Calculated properties

## Ga4P3As (I-42m), on the lattice of Ga4P3Sb
PBEsol results
computed energy band gap: 1.0 eV
lab value: GaP0.75As0.25 (alloy, F-43m): band gap 2.12 eV (300 K, indirect, single-crystal epitaxial film, optical measurement)

## CsKMgPb (Ama2)
HSE12s results
computed lowest direct band-gap energy E_dir: 0.402 eV

## ordered BeGe0.5Si0.5Sb2 (I-4)
r2SCANh results
computed lowest direct band-gap energy E_dir: 1.171 eV

## Fe2Te3O12 (P2_1/c)
r2SCAN+rVV10 results
remark: not the ground state
magnetic moment per atom: 0.6 μB per atom

## Ta3Sn (Pm-3n), at 4 GPa
r2SCAN-L results
electronic density of states near the Fermi level (within about 0.2 eV): 1.115 states/eV per atom

## Hf2NiSi2 (C2/m), +2.4% biaxial strain in the (001) plane, other dimensions held
LDA results
electronic density of states near the Fermi level (within about 0.2 eV): 0.539 states/eV per atom

## GaAl4B3As8 (Cm)
SevenNet-0 (machine-learned potential) results
min. optical phonon freq. at Γ (imag. as negative): 67.23 cm⁻¹

## InAlAs2 (P3m1), on the lattice of GaAlAs2
r2SCAN+D3(BJ)-ATM results
computed energy band gap: 1.1 eV

## CaCrCoC2 (I-4m2)
MS-PBEl results
enthalpy of formation: 0.0 eV per atom

## Cs2SiS3 (C2/m)
PBEsol results
incompressibility: 16 GPa

## Cr2NbWN4 (P3m1), +1.6% biaxial strain in the (0001) plane, other dimensions held
r2SCAN+rVV10 results
electronic density of states near the Fermi level (within about 0.2 eV): 0.382 states/eV per atom

## Zr3PtPdNiSi3 (P-62m)
r2SCAN results
electronic density of states near the Fermi level (within about 0.4 eV): 0.475 states/eV per atom

## Ag3AsO3 (R3c), -0.75% biaxial strain in the (0001) plane
r2SCAN results
strain along the (0001) plane normal: 0.801 %

## LiCa5Ag5Sn (Imm2)
PBEsol results
volume: 23 Å^3/atom

## TiNb4 (C2/m), -0.8% uniaxial strain along [100]
TASK results
electronic density of states near the Fermi level (within about 0.2 eV): 1.264 states/eV per atom

## Zr5Ni4Al (P4/m)
MACE-MPA-0 (machine-learned potential) results
volume: 17 Å^3/atom